DFT results

Crystal, Space group, System, Theory, Remark, Formation enthalpy [eV per atom], experiment
VCo2Pb, No. 225, -, WC, doubtful: it includes the strain energy of another functional's geometry, 0.34, -
MgHg5S3Se3, P3m1, -, WC, doubtful: it includes the strain energy of another functional's geometry, -0.39, -
Fe2PtNi, Pmmm, -, vdW-DF-cx, -, -0.12, -
PdNiGe2, Pmc21, -, r²SCAN, doubtful: it includes the strain energy of another functional's geometry, -0.32, -
Sn3SSeTe, C2, C2 order with 57% unlike pairs, PBE, -, -0.35, -
AgIn2, No. 139, started as Fmmm, PBE, -, 0.01, -
Pb2ZnS3, P-3m1, -, PET-MAD-S 1.6 (machine-learned potential), -, -0.63, -
TlGaTe2, No. 140, -, PET-OMAD-S (machine-learned potential), -, -0.33, -
GdAgAl3, No. 107, -, PBEsol, -, -0.40, -
GeNbCSn, No. 160, -, rev-vdW-DF2, -, 0.36, -
GaSn, No. 221, -, SevenNet-0 (machine-learned potential), -, 0.04, -
RbSb2, C2/m, -, r²SCAN, -, -0.42, -
CuBiTe2, Pnma, -, MACE-MPA-0 (machine-learned potential), -, -0.16, "CuBiTe2 (phase not stated): formation enthalpy = -61.3 kJ/mol, or -0.159 eV/atom (298 K, EMF)"
PbZnSnSe4, I-4, -, r²SCAN, -, -0.49, -
Ga4Sb3As, No. 215, -, PET-MAD-S 1.6 (machine-learned potential), -, -0.27, -
TaNbSb2, No. 1, P1 order, PET-OMat-S+D3(BJ) (machine-learned potential), -, -0.08, -
Mg2SnSiSb4, No. 82, -, SCAN, doubtful: it includes the strain energy of another functional's geometry, -0.10, -
Al2B4N5P, No. 8, -, PET-MAD-S 1.6 (machine-learned potential), doubtful: it includes the strain energy of another functional's geometry, -0.74, -
TaGa, P4/mmm, -, MACE-MPA-0 (machine-learned potential), -, -0.13, -
GdRhAg, No. 62, -, PBE+U, -, -0.45, -
A15 V3Ge, No. 223, -, MS2, doubtful: it includes the strain energy of another functional's geometry, -0.41, "formation enthalpy = -141.2 kJ/mol (cubic, 298 K)"
SrBiS2F, No. 129, -, LDA, doubtful: it includes the strain energy of another functional's geometry, -1.96, -
BaSrZrPbO6, No. 47, -, r²SCAN, -, -2.72, -
NaCuO, No. 139, -, r²SCAN, -, -1.13, -
SnGeO2, No. 62, -, SevenNet-0 (machine-learned potential), doubtful: it includes the strain energy of another functional's geometry, -1.25, -
MgCoTe2, No. 115, -, MACE-MPA-0 (machine-learned potential), not the ground state, -0.26, -
GeZr2O6, No. 21, -, r²SCAN, -, -2.85, -
Ni3Zn2Al, P4/mmm, -, r²SCAN, doubtful: it includes the strain energy of another functional's geometry, -0.39, -
PdMn3O7, P21/m, -, PBE+U, -, -1.46, -
LiRuSc2, Fm-3m, -, PBEsol, -, -0.33, -
Ge2BiSb3Se8, No. 21, -, PBE, doubtful: it includes the strain energy of another functional's geometry, -0.13, -
Sc5InN6, No. 10, -, PBEsol, -, -1.71, -